4H-SiC in P63mc, Os on Si's site, on the quasi-cubic site of Si, net spin 2 μB at charge +2 and 1 μB at charge +1; DD-r2SCAN (remark: such values missed their lab check); emission FWHM at 0 K for electron capture in charge state +2 0.35 eV
wurtzite AlN in P63mc, vacancy of Al, net spin 2 μB at charge +1 and 3 μB at charge 0; DD-r2SCAN (remark: may be a broken-symmetry spin state; such values missed their lab check); emission FWHM at 0 K for electron capture in charge state +1 0.43 eV; emission linewidth at 0 K for hole capture by the 0 charge state 0.53 eV
monoclinic HfO2, point defect Te_O, O site in a shell of 4 Hf, mean radius 2.20 Å, charge states +5 and +4 with net moments of 1 μB and 0 μB respectively, the +5 state being metastable; DD-r2SCAN (remark: it has rearranged away from the named sites; one charge is never the lowest (negative U); an unsure charge correction; such values missed their lab check); emission FWHM at 0 K for electron capture in charge state +5 0.51 eV
α-quartz O2Si in P3221, point defect Ga_Si, total magnetic moment 2 μB for q = +1 and 1 μB for q = 0, metastable configuration at q = 0; DD-r2SCAN (remark: such values missed their lab check); emission FWHM at 0 K for electron capture in charge state +1 0.74 eV
monoclinic ZrO2 in P21/c, Te on O's site, on the O site with 3 Zr neighbours at a mean 2.09 Å, net spin 1 μB at charge +3 and 0 μB at charge +2, in a metastable form at charge +3; HSE06 hybrid DFT (remark: it has rearranged away from the named sites; one charge is never the lowest (negative U); the host also self-traps holes; such values missed their lab check); emission linewidth at 0 K for hole capture by the +2 charge state 0.48 eV
beta-N4Si3 in P63/m, point defect V_N, N site in a shell of 3 Si, mean radius 1.74 Å, charge states 0 and -1 with net moments of 1 μB and 0 μB respectively, the 0 state being metastable; DD-r2SCAN (remark: such values missed their lab check); emission FWHM at 0 K for electron capture in charge state 0 0.62 eV; emission linewidth at 0 K for hole capture by the -1 charge state 0.62 eV
sapphire (Al2O3), point defect Fe_Al, total magnetic moment 4 μB for q = +1 and 5 μB for q = 0, metastable configuration at q = +1; DD-r2SCAN (remark: such values missed their lab check); emission FWHM at 0 K for electron capture in charge state +1 0.80 eV
cubic InP in F-43m, point defect Au_In, spin-polarized, total moment 2 μB at charge state 0 and 1 μB at charge state -1; r2SCAN meta-GGA (remark: the spin is unsure; such values missed their lab check); emission FWHM at 0 K for electron capture in charge state 0 0.10 eV; emission linewidth at 0 K for hole capture by the -1 charge state 0.10 eV
zincblende Si0.5Ge0.5 in F-43m, point defect B_i, ordered-alloy cell, spin magnetization 1 μB with defect charge 0 and 0 μB with defect charge -1, defect charge -1 taken in a metastable atomic arrangement; HISS (remark: one charge is never the lowest (negative U); a lower electronic state was found; such values missed their lab check); emission linewidth at 0 K for hole capture by the -1 charge state 0.13 eV
hexagonal La2O3 in P-3m1, Y on La's site, net spin 0 μB at charge 0 and 1 μB at charge -1; r2SCAN meta-GGA (remark: one charge would lose its carrier to a band; the host also self-traps holes; such values missed their lab check); emission linewidth at 0 K for hole capture by the -1 charge state 0.46 eV
wurtzite GaN in P63mc, point defect O_i, total magnetic moment 1 μB for q = -1 and 0 μB for q = -2, metastable configuration at q = -1; r2SCAN meta-GGA (remark: one charge is never the lowest (negative U); such values missed their lab check); emission linewidth at 0 K for hole capture by the -2 charge state 0.33 eV
C in Fd-3m, Os on C's site, net spin 0 μB at charge 0 and 1 μB at charge -1; HISS (remark: such values missed their lab check); emission linewidth at 0 K for hole capture by the -1 charge state 0.25 eV
GaInO4Zn in P2/m, point defect Ag_Ga, no cation disorder, net spin moment per supercell 1 μB in charge state -1 and 0 μB in charge state -2; HSE06 hybrid DFT (remark: such values missed their lab check); emission linewidth at 0 K for hole capture by the -2 charge state 0.46 eV
diamond-cubic Ge in Fd-3m, point defect H_i, spin-polarized, total moment 0 μB at charge state +1 and 1 μB at charge state 0; HISS (remark: one charge is never the lowest (negative U); such values missed their lab check); emission FWHM at 0 K for electron capture in charge state +1 0.06 eV; emission linewidth at 0 K for hole capture by the 0 charge state 0.08 eV
Si-I, Au_Si–H_i complex, spin-polarized, total moment 1 μB at charge state -1 and 0 μB at charge state -2; HISS (remark: such values missed their lab check); emission linewidth at 0 K for hole capture by the -2 charge state 0.11 eV
β-Ga2O3, point defect Cr_Ga, Ga site surrounded by 4 O atoms averaging 1.84 Å away, m_tot(q = +3) = 0 μB, m_tot(q = +2) = 1 μB; HISS (remark: such values missed their lab check); emission FWHM at 0 K for electron capture in charge state +3 0.60 eV
zinc-blende GaAs in F-43m, Ni on Ga's site, net spin 3 μB at charge 0 and 2 μB at charge -1; r2SCAN meta-GGA (remark: such values missed their lab check); emission FWHM at 0 K for electron capture in charge state 0 0.10 eV; emission linewidth at 0 K for hole capture by the -1 charge state 0.10 eV